Simulation summary

| formula | symmetry | system | theory | remark | surface energy σ [J/m²] |
|---|---|---|---|---|---|
| BaIn4Zn(110) slab | Cmcm | film thickness 4.5 Å | HSE12s | doubtful: it includes the strain energy of another functional's geometry | 0.57 |
| SeTeZn2(110) slab | I-42d | film thickness 14.5 Å | PET-OMat-S (machine-learned potential) | - | 0.25 |
| In3NiRh2(10-10) slab | P-3m1 | film thickness 7.8 Å | r2SCAN | - | 1.27 |
| Pd3Ti2(100) slab | Cmcm | film thickness 21.1 Å | PET-MAD-S 1.6 (machine-learned potential) | - | 1.81 |
| SnVW(110) slab | I4/mmm | film thickness 4.5 Å | HSE06 | doubtful: it includes the strain energy of another functional's geometry | 1.76 |
| RhSc3(010) slab | Pnma | film thickness 12.6 Å | HSE06 | doubtful: it includes the strain energy of another functional's geometry | 1.37 |
| AgAlLa4(101) slab | P4/mmm | film thickness 10.9 Å | r2SCAN+SOC | - | 0.91 |
| HfTa3C2As2 | P3m1 | (11-20) surface, 6.6 Å film | HISS | doubtful: it includes the strain energy of another functional's geometry | 2.62 |
| Te(0001) slab | P3121 | film thickness 6.0 Å | LDA | - | 0.29 |
| Ba2CaSr(110) slab | F-43m | film thickness 16.6 Å | r2SCAN | - | 0.38 |
| AgInIrMg(110) slab | F-43m | film thickness 4.6 Å | PET-OMAD-S (machine-learned potential) | - | 1.03 |
| Ca2LaO6Ta(010) slab | C2/m | film thickness 11.7 Å | vdW-DF-C09 | doubtful: it includes the strain energy of another functional's geometry | 1.19 |
| Ga5N2P2As | Imm2 | (100) surface, 3.6 Å film | r2SCAN+SOC | doubtful: it includes the strain energy of another functional's geometry | 0.64 |
| Mg2Ir3Sb | P-3m1 | (10-10) surface, 11.5 Å film | r2SCAN+SOC | doubtful: it includes the strain energy of another functional's geometry | 1.58 |
| CN2NbTa2(11-20) slab | P3m1 | film thickness 8.9 Å | PBEsol | - | 3.18 |
| Cs2Pd3S4(110) slab | Fmmm | film thickness 5.4 Å | PBEsol | - | 0.71 |
| Br4CoCu2(101) slab | I-42m | film thickness 14.8 Å | HSE06 | - | 0.07 |
| Ti6C2O | P42/mnm | (001) surface, 18.3 Å film | MACE-MPA-0 (machine-learned potential) | - | 2.83 |
| CCrMo2N2(11-20) slab | P-6m2 | film thickness 7.0 Å | PET-OMat-S (machine-learned potential) | - | 2.57 |
| MgYPdAu | F-43m | (110) surface, 9.6 Å film | PBEsol | - | 1.09 |
| CoCuSn4 | R-3m | (11-20) surface, 4.4 Å film | SevenNet-l3i5 (machine-learned potential) | - | 0.56 |
| NiTi(100) slab | P21/m | film thickness 8.4 Å | HSE06 | doubtful: it includes the strain energy of another functional's geometry | 2.31 |
| Ag3Al3Cu2(11-20) slab | R3m | film thickness 4.2 Å | HSE12s | doubtful: it includes the strain energy of another functional's geometry | 0.99 |
| Cl6CrRbV(11-20) slab | P312 | film thickness 6.2 Å | PBEsol | - | 0.26 |